Calculated properties

an O vacancy in amorphous In-Hf oxide (In:Hf = 5:1) by HSE06 (remark: a learned potential made the glass; not checked against measurements) -> standard deviation across sites of the minimum activation energy for a single vacancy jump, in the +2 charge state 0.31 eV
H at an O vacancy site in amorphous In Ga oxide with In and Ga in the atomic ratio 2:1 by HISS (remark: a learned potential made the glass; not checked against measurements; in r2SCAN it would probably ionise first at some sites) -> standard deviation among sites of the lowest single-hop barrier for hydrogen hopping from a metal to a hydroxyl, charge state +1 0.47 eV
an O vacancy holding two H in amorphous Ga-Zn oxide (Ga:Zn = 1:5) by r2SCAN (remark: a learned potential made the glass; not checked against measurements) -> σ over sites of the lowest single-hop ΔE‡ for 2 M–H → M–H + OH at q = 0 0.49 eV, site-to-site standard deviation of the minimum single-hop activation energy for 2 M–H → H2 (q = 0) 0.31 eV
amorphous indium hafnium zinc oxide (In:Hf:Zn = 3:1:2 in atomic ratio) with interstitial hydrogen by HSE06 (remark: a learned potential made the glass; not checked against measurements; in r2SCAN it would probably ionise first at some sites) -> SD over sites of the lowest one-hop barrier, H moving among the metal atoms, q = -1 0.30 eV, standard deviation among sites of the lowest single-hop barrier for hydrogen hopping from a metal to a hydroxyl, charge state -1 0.47 eV
oxygen vacancy in amorphous indium–scandium oxide (In:Sc atomic ratio 5:1) by HSE06 (remark: a learned potential made the glass; not checked against measurements) -> standard deviation across sites of the minimum activation energy for a single vacancy jump, in the +2 charge state 0.41 eV
amorphous indium silicon zinc oxide (In:Si:Zn = 3:1:2 in atomic ratio) with interstitial hydrogen by HSE06 (remark: a learned potential made the glass; not checked against measurements) -> standard deviation over sites of the lowest single-hop barrier for proton transfer to another O, charge +1 0.24 eV
F occupying the oxygen site in amorphous 2:1:2 In-Ga-Zn oxide by DD-PBE0 (remark: a learned potential made the glass; not checked against measurements; a lower hop is often missed; one hop doesn't show how mobile it is) -> σ over sites of the minimum single-hop migration barrier, F at q = +1 0.63 eV
O vacancy in amorphous In-Ga-Sn-Zn oxide (In:Ga:Sn:Zn = 2:1:1:2) by HSE06 (relaxed in HSE06) (remark: a learned potential made the glass; not checked against measurements) -> standard deviation across sites of the minimum activation energy for a single vacancy jump, in the +2 charge state 0.34 eV
Cl occupying the oxygen site in amorphous 1:4:1 In-Ga-Zn oxide by HSE06 (remark: a learned potential made the glass; not checked against measurements; a lower hop is often missed; one hop doesn't show how mobile it is) -> σ over sites of the minimum single-hop migration barrier, Cl at q = +1 0.35 eV
F_O in low-density a-InGaZnO4 (5.53 g/cm³) by DD-PBE0 (remark: a learned potential made the glass; not checked against measurements; a lower hop is often missed; one hop doesn't show how mobile it is; the sites that gave a value needn't be typical) -> σ over sites of the minimum single-hop migration barrier, F at q = +1 0.59 eV
a-In-Ga-O (In:Ga = 1:5) containing an O_i defect by HISS (remark: a learned potential made the glass; not checked against measurements; it may sooner change its charge at most sites; a lower hop is often missed) -> standard deviation over sites of the lowest single-hop barrier (charge 0, the O-O bond passes to another pair of O) 0.25 eV
a-In-Zn-O (In:Zn = 2:1) containing an Cl_i defect by r2SCAN (remark: a learned potential made the glass; not checked against measurements; a lower hop is often missed; one hop doesn't show how mobile it is) -> σ over sites of the minimum single-hop migration barrier, Cl at q = -1 0.84 eV
interstitial F in amorphous In-Zn oxide (In:Zn = 1:5) by DD-PBE0 (remark: a learned potential made the glass; not checked against measurements; a lower hop is often missed; one hop doesn't show how mobile it is) -> σ over sites of the minimum single-hop migration barrier, F at q = -1 0.43 eV
amorphous indium gallium zinc oxide (In:Ga:Zn = 1:1:2 in atomic ratio) with interstitial oxygen by HSE06 (relaxed in HSE06) (remark: a learned potential made the glass; not checked against measurements; it may sooner change its charge at some sites; a lower hop is often missed) -> standard deviation over sites of the lowest single-hop barrier (charge -2, the spare oxide ion moves on) 0.39 eV
amorphous indium tungsten zinc oxide (In:W:Zn = 3:1:2 in atomic ratio) with interstitial hydrogen by r2SCAN (remark: a learned potential made the glass; not checked against measurements; in r2SCAN it would probably ionise first at some sites) -> SD over sites of the lowest one-hop barrier, H moving among the metal atoms, q = -1 0.33 eV
interstitial O in amorphous In-Zn oxide (In:Zn = 1:3) by HSE06 (remark: a learned potential made the glass; not checked against measurements; it may sooner change its charge at some sites; a lower hop is often missed) -> standard deviation over sites of the lowest single-hop barrier (charge -2, the spare oxide ion moves on) 0.29 eV